| compound | system | theory | remark | result |
|---|---|---|---|---|
| bare Mo(110) | inhibitor layer of butanal (bound by butanal → C4H7O* + ½ H2), 1.54 nm² cell | optB88-vdW//r2SCAN+rVV10 | r2SCAN+rVV10 missed its lab check on layers' densities and losses | reaction energy per added molecule (from 4.6 to 5.2 per nm²) -0.96 eV; reaction energy per added molecule (from 5.2 to 5.9 per nm²) -0.38 eV; reaction energy per added molecule (from 5.9 to 6.5 per nm²) 0.15 eV |
| pristine Ru(0001) | inhibitor layer of 2,2,6,6-tetramethyl-3,5-heptanedione (enol) (bound by Hthd → C11H19O2* + ½ H2), A = 1.57 nm² per cell | rev-vdW-DF2//r2SCAN+rVV10 | r2SCAN+rVV10 missed its lab check on layers' densities and losses | reaction energy per added molecule (from 0 to 0.6 per nm²) -1.93 eV; reaction energy per added molecule (from 0.6 to 1.3 per nm²) -1.55 eV; reaction energy per added molecule (from 1.3 to 1.9 per nm²) 0.03 eV; reaction energy per added molecule (from 1.9 to 2.5 per nm²) 1.88 eV |
| pristine Cu(111) | inhibitor layer of hexafluoroacetylacetone (enol) (bound by Hhfac → C5HO2F6* + ½ H2), A = 1.48 nm² per cell | rev-vdW-DF2//r2SCAN+rVV10 | r2SCAN+rVV10 missed its lab check on layers' densities and losses | reaction energy per added molecule (from 0 to 0.7 per nm²) -0.25 eV; reaction energy per added molecule (from 0.7 to 1.3 per nm²) -0.52 eV; reaction energy per added molecule (from 1.3 to 2 per nm²) -0.67 eV; reaction energy per added molecule (from 2 to 2.7 per nm²) -0.23 eV; reaction energy per added molecule (from 2.7 to 3.4 per nm²) 1.33 eV |
| bare m-HfO₂(1̄11) surface | ordered monolayer of the phosphonic acid C11H25O4P (R-PO(OH)2 → RPO3H* + H*, R = 11-hydroxyundecyl, H* on a surface anion) | rev-vdW-DF2 | not checked against measurements; a small difference, which magnifies errors; at one density or more, a proton has passed between the heads, so the equation gives their average form; at one density or more, protons moved, so the layer isn't quite the equation's product | reaction energy per added molecule (on going from 2.29 to 4.58 per nm², negative if favourable) -2.8 eV |
| clean tungsten (110) surface | ordered monolayer of the carboxylic acid C3H6O2 (R-COOH → RCOO* + ½ H2, R = ethyl) | optB88-vdW on rev-vdW-DF2 geometries | not checked against measurements; a small difference, which magnifies errors | reaction energy per added molecule (on going from 4.04 to 4.72 per nm², negative if favourable) -2.9 eV |
| α-quartz SiO2(0001) with 9.7 geminal silanols per nm² | ordered monolayer of the aminosilane C12H29NSi (O-H* + R-SiMe2(NMe2) → O-SiMe2R* + HNMe2, R = octyl) | r2SCAN+rVV10 on rev-vdW-DF2 geometries | not checked against measurements; a small difference, which magnifies errors | reaction energy per added molecule (on going from 1.95 to 2.44 per nm², negative if favourable) -0.9 eV; reaction energy per added molecule (on going from 2.44 to 3.25 per nm², negative if favourable) 0.0 eV |
| clean (0001) facet of α-phase Al₂O₃ | ordered monolayer of the carboxylic acid C12H24O3 (R-COOH → RCOO* + H*, R = 11-hydroxyundecyl, H* on a surface anion) | r2SCAN+rVV10 on rev-vdW-DF2 geometries | not checked against measurements; a small difference, which magnifies errors | reaction energy per added molecule (on going from 2.56 to 3.41 per nm², negative if favourable) -4.0 eV; reaction energy per added molecule (on going from 3.41 to 5.11 per nm², negative if favourable) -2.9 eV |